| Crystal | Space group | Case | Theory | Remark | Result |
|---|---|---|---|---|---|
| FeCoB2 | Pmc21 | - | PBEsol | - | density of states within about 0.2 eV of the Fermi level 0.579 states/eV per atom; spin polarisation near the Fermi level -63.47 %; largest spin moment on one atom 1.011 μB |
| In2TeSe | - | sheet | PBE | doubtful | ionization energy 5.6 eV |